Calculated properties

[WC] trigonal CdHg₄Zn₃Te₈ (P3m1) (remark: doubtful: it includes the strain energy of another functional's geometry): heat of formation = -0.22 eV per atom
[optB86b-vdW] VTi3C2Si2 (Pmm2) (remark: doubtful: it includes the strain energy of another functional's geometry): heat of formation = -0.33 eV per atom